Calculated properties

O vacancy in the vicinity of the a-InGaZnO4/a-SiO2 interface, site in the amorphous InGaZnO4 film, 1.2 Å off interface 2, CN = 3 (In); TASK (remark: one site in one model; a metastable level in HSE06; the glass itself may hold the carrier; an unsure charge correction; the same calculation in HSE06 missed its lab check); defect level (0/-1) above E_V of a-InGaZnO4 2.33 eV
interstitial O near the interface of amorphous Al2O3 on amorphous InGaZnO4, 3.9 Å into the amorphous InGaZnO4 from interface 1, bonded to 1 Ga + 2 O at charge +2, bonded to 1 Ga + 2 In at charge -2; HSE06 (remark: one site in one model; the glass itself may hold the carrier; its depth differs with its charge; this method missed its lab check); defect level (+2/+1) above E_V of a-InGaZnO4 0.71 eV; (+2/+1) charge transition level below the CBM of amorphous InGaZnO4 1.92 eV; defect level (+2/+1) above E_V of a-Al2O3 0.28 eV; (+2/+1) charge transition level below the CBM of amorphous Al2O3 5.16 eV